DFT results

Task: estimate the DFT (LDA) result for Cs2PtCl3F3 (Fmm2) (remark: doubtful: the cell and its end members may not have kept one structure).
Answer: ΔE_mix vs. Fm3̄m Cs₂PtF₆ and Fm3̄m Cs₂PtCl₆ 38.07 meV per atom